Compound; Symmetry; System; Method; Calculated E_gap [eV]
TiClI₃; P6₃mc, hexagonal; at 1.5 GPa; DFT-LDA; 1.35